{"compound": "free pair of neutral calcium and barium atoms", "system": "in the lowest electronic state located", "method": "scalar-relativistic r2SCAN", "remark": "the basis may hold a barely bound electron too tightly", "energy gap between the two lowest electronic configurations found at 0.6 Å [eV]": 0.38}
{"compound": "a shorted capacitor of tetragonal (P4mm) PbTiO3 (001) between Pt(001) electrodes", "system": "17 cation planes thick, ending in TiO2, fcc Pt strained to fit the film, abrupt single-domain model, with Nb in place of all the outermost cations at its top interface", "method": "r2SCAN+rVV10", "remark": "not checked against measurements; such voltages were far off in lab checks, mostly with the wrong sign", "Vbi at D = 0 (top electron barrier minus bottom) [V]": -0.16}
{"compound": "Cu(111) bearing 1.1 terrace F per nm²", "system": "etch step *CuF + *F → CuF2(g) (the Cu is an adatom, and takes F from the terrace), surface unit cell of 0.88 nm²", "method": "rev-vdW-DF2//r2SCAN+rVV10", "remark": "not checked against measurements; a higher saddle may lie on the way", "activation barrier [eV]": 0.22, "reverse activation energy from the adsorbed products [eV]": 0.59}
{"compound": "diamond-cubic Ge", "space_group": "Fd-3m", "system": "Ca on Ge's site", "method": "r2SCAN with HSE06 band edges", "remark": "an unsure finite-size correction; not converged with the cell's size; this method missed its lab check on levels", "ZPL energy for electron capture by the 0 charge state [eV]": 0.50, "Franck–Condon shift for electron capture at charge 0 [eV]": 0.23, "average phonon energy ⟨ħω⟩ for electron trapping at a defect of charge 0 [meV]": 15, "Huang–Rhys factor (lower bound) for electron capture in the 0 charge state": 15.7, "classical electron capture barrier ΔEb (initial charge 0) [eV]": 0.08, "emission FWHM at 300 K for electron capture in charge state 0 [eV]": 0.26}
{"compound": "InGaZnO₄ (amorphous, low density, 5.24 g/cm³)", "system": "O atom (bonded to 1 In, 1 Ga and 2 Zn; 3.82 Å from the defect) at an O vacancy holding two H (charge +2; as one H on metal and a hydroxyl; the missing O was bonded to 1 In, 1 Ga and 1 Zn; nearest metals Ga at 1.6 Å, Zn at 2.0 Å, Zn at 3.0 Å, In at 3.0 Å and In at 3.6 Å)", "method": "LAK on r2SCAN geometries", "remark": "such values missed their lab check; a learned potential made the glass", "C_Q (e²qQ/h) of ¹⁷O [MHz]": 2.21}
{"compound": "MeSO3H adsorbed on TiN(111), with a full layer of O in the places of the next N", "system": "associative (non-dissociative) adsorption at 1.08 nm⁻²", "method": "r2SCAN+rVV10", "remark": "an idealized termination; at best metastable, as a reacted form is lower in r2SCAN+rVV10; a bond of the surface opens", "shortest O-Ti bond length between adsorbate and surface [angstrom]": 1.98, "shortest H-bond length, O-H···O, measured from the adsorbate's H to the acceptor O [angstrom]": 1.60, "largest S-O bond length change upon adsorption [angstrom]": -0.069, "largest O-H bond length change upon adsorption [angstrom]": 0.052, "largest S-C bond length change upon adsorption [angstrom]": -0.014}
{"compound": "o-Hf₀.₅Zr₀.₅O₂ (Pca2₁, polar)", "system": "epitaxially strained to the (111) plane of the polar phase at 0% biaxial strain, in its own lowest-energy orientation, single Hf₁₆Zr₁₆O₆₄ SQS", "method": "HSE06 on r2SCAN+rVV10 geometries", "remark": "not checked against measurements", "energy of the highest filled state with respect to the polar Pca2_1 film's, with the anions as the alignment reference [eV]": 0.00, "anion-aligned conduction band edge, with the polar Pca21 film's conduction band edge as zero [eV]": 0.00}
{"compound": "Ga3≡N• dangling bond near the Al₂O₃/GaN(0001) interface", "system": "1.1 Å into the GaN from interface 2, the N face, (000-1), of GaN against Al2O3, total charge 0, reaction: N-H → bare N + H on a nearby anion", "method": "RPBE + transition-state theory with a kT/h prefactor", "remark": "one path at one site in one model; no saddle lies above both ends; not checked against measurements", "order of magnitude, log10(k/s⁻¹), of the forward rate with zero-point vibrational energy correction at 125 °C": -11.1, "order of magnitude, log10(k/s⁻¹), of the forward rate with zero-point vibrational energy correction at 400 °C": -1.0}
{"compound": "a-SiO₂ (4.1 OH/nm²)", "system": "MoO2Cl2 adsorbed on a full inhibitor layer of 2,2,6,6-tetramethyl-3,5-heptanedione (enol) (bound by Hthd + OH* → C11H19O2* + H2O; 1.4 per nm²), less one molecule per cell,, 1.45 nm² surface unit cell", "method": "HSE06-D3(BJ)//r2SCAN+rVV10", "remark": "not checked against measurements; one patch of a glass that a learned potential made; the slab has a lower form", "E_ads of the molecule (negative = bound) [eV]": -1.00}
{"compound": "beta-trisilicon tetranitride", "space_group": "#176", "system": "complex of C substituting for N and B substituting for Si, charge +2, C1 symmetry, local vibrational mode: the highest of 3, mainly a stretch of N-C", "method": "DFT (r2SCAN)", "¹²C→¹³C isotope shift of the harmonic frequency for the defect's C atom [cm⁻¹]": -28.3, "Δω_harm (¹⁴N → ¹⁵N at an N site 1.34 Å from the defect C) [cm⁻¹]": -18.3}
{"compound": "the gas-phase reaction SiMe3(OEt) + H2O → SiMe2(OH)(OEt) + CH4", "method": "ωB97M(2)//PBE0-D3(BJ)", "remark": "not checked against measurements; the barrier from the reactants' complex may be much higher", "single-step enthalpy of the transition state relative to separated reactants at 298 K [kJ/mol]": 185.8}
{"compound": "polar orthorhombic (Pca21) Hf0.5Zr0.5O2 with Ca on 6.25% of the cation sites and compensating vacancies on 3.12% of the O sites", "system": "(001) film at +2% biaxial strain, one quasi-random Hf15Zr15Ca2O62 cell, single domain, axis 1 the long one and 3 along the polarization as counted from fluorite", "method": "DFT (LDA)", "remark": "not checked against measurements", "d33,f (clamped film, out-of-plane) [pm/V]": -5.25}
{"compound": "I atom transfer from adsorbed MoI₃ to the Si-terminated (112) surface of tetragonal MoSi₂, leaving MoI₂*", "method": "r2SCAN+rVV10//rev-vdW-DF2", "remark": "this method puts whole depositions too far uphill", "ΔEr (each adsorbed species calculated separately) [eV]": -0.33}
{"compound": "zirconium disilicide (ZrSi₂)", "space_group": "#63", "system": "off-center substitutional Cl at the Zr site", "method": "PBEsol + defect scattering theory", "remark": "not checked against measurements; may not be converged with the cell's size", "direction-averaged residual resistivity per atomic percent in the dilute limit [μΩ cm per at.%]": 85.9}
{"compound": "amorphous In-Zn-O with In:Zn = 1:3", "system": "Zn atom (bonded to 4 O; 2.72 Å from the defect) at an O vacancy (charge 0; the missing O was bonded to 2 In and 2 Zn; nearest metals Zn at 1.6 Å, In at 2.0 Å, Zn at 2.2 Å, In at 2.6 Å and Zn at 2.7 Å)", "method": "DFT (r2SCAN)", "remark": "such values missed their lab check; a learned potential made the glass; it may ionize in a larger cell", "zinc-67 quadrupolar coupling C_Q [MHz]": -22.2, "ηQ": 0.86}
{"compound": "reaction Al(CH3CH(CH2)CH3)2(N(CH3)2)* → Al(CH3CH(CH2)CH3)2* + N(CH3)2* on Al-terminated Al3Ti(110)", "method": "harmonic transition-state theory on r2SCAN+rVV10//rev-vdW-DF2", "remark": "the same calculation in rev-vdW-DF2 missed its lab check on barriers", "log10 of the forward rate coefficient in s⁻¹ at 200 °C": 4.5, "log10 of the forward rate coefficient in s⁻¹ at 300 °C": 6.1, "log10 of the forward rate coefficient in s⁻¹ at 400 °C": 7.2, "lg(k_rev/s⁻¹) at 300 °C, site-normalised, unit coverages": 4.6, "log10 of the fraction of gas-phase collisions with the surface that lead to reaction at 300 °C": 0.0}
{"compound": "gas-phase ion-pair formation e⁻ + EtC≡CEt → CH3CH2CCCH2CH2⁺ (rearranged) + H⁻ + e⁻", "system": "parent molecule: 3-hexyne", "method": "ωB97M-V//ωB97X-D3(BJ)", "remark": "not checked against measurements", "thermodynamic energy threshold E_thr at 0 K [eV]": 10.01}
{"compound": "amorphous Al2O3", "system": "reaction Al-O + H2O → Al-OH + H-O of one molecule with one Al-O bond, at one 1.79 Å bond picked as typical, with the attacked Al bonded to 4 O, and the leaving O to 3 Al at angles of 125° and 134° to the bond", "method": "rev-vdW-DF2 on r2SCAN+rVV10 geometries", "remark": "barely checked against measurements; a learned potential made the glass; other bonds change too; probably about 0.2 eV too low, to judge by coupled cluster on molecules; the search is unsure in glasses with a metal; the attacked bond doesn't fully break", "saddle-point energy (isolated molecule + pristine glass taken as zero) [eV]": 2.48}
{"compound": "substitutional W on the Ta site in amorphous Ta₂N", "system": "arithmetic mean over sites", "method": "PBEsol on r2SCAN geometries", "remark": "not checked against measurements; a learned potential made the glass", "substitutional defect formation energy (bulk W and bulk Ta reservoirs) [eV]": 1.03}
{"compound": "oxygen vacancy near the a-HfO₂/a-InGaZn₄O₇ interface", "system": "1.0 Å from interface 1 in a-HfO₂, coordinated by 2 Hf and 1 Zn", "method": "hybrid DFT (HSE06)", "remark": "one site in one model; one charge is only metastable; the defect moves or rebonds away from this site; not converged with the cell's size; a lower structure may be missing; this method missed its lab check; includes rebonding", "ΔQ (+2/0) [amu^½ Å]": 23.0}
{"compound": "C segregated at the Σ5 (210)[001] symmetric tilt grain boundary in fcc Ir", "system": "areal solute density 1/0.83 nm⁻²", "method": "RPBE", "remark": "only its sign in r2SCAN was checked against measurements; the fracture surfaces are metastable", "Rice-Wang change in work of separation per solute atom, solute at its most stable site on either fracture surface (negative if embrittling) [eV]": -1.16}
{"compound": "gas-phase dissociation SiHEt → SiEt + H", "method": "CCSD(T)//ωB97X-D3(BJ)", "remark": "not checked against measurements", "ΔE_diss(0 K) [eV]": 3.19}
{"compound": "free pair of neutral hydrogen and xenon atoms", "system": "spin treatment: unrestricted, state: lowest found", "method": "scalar-relativistic r2SCAN", "S² expectation value at an internuclear distance of 1.2 Å": 0.75, "S² expectation value at an internuclear distance of 1.3 Å": 0.75, "S² expectation value at an internuclear distance of 1.4 Å": 0.75, "S² expectation value at an internuclear distance of 1.5 Å": 0.75, "S² expectation value at an internuclear distance of 1.6 Å": 0.75, "S² expectation value at an internuclear distance of 1.8 Å": 0.76}
{"compound": "dissociation of adsorbed CH₂C(O)CHC(CH)O into adsorbed CH₂C(O)CHC(C)O and H on Mo(111)", "method": "rev-vdW-DF2", "length of the breaking C-H bond in the transition state [angstrom]": 1.49, "imaginary frequency of the transition state (magnitude, rigid slab) [cm⁻¹]": 895, "net adsorbate charge at the transition state from Bader analysis [e]": -2.63, "ΔZPE‡ (forward) [eV]": -0.15}